First-principles data

Task: estimate the PBEsol result for a neutral Mo-on-Hf antisite in Hf2Mo4CN5 (C2) (36-atom cell).
Answer: N(E) within ~0.4 eV of EF 0.356 states/eV per atom

Task: estimate the r2SCAN+rVV10 result for Cl at the N position (site 1 of 4) in tetragonal ZrTi6N7 (I4/mmm) (Cl doping level: 14.3%).
Answer: N(E) within ~0.4 eV of EF 0.434 states/eV per atom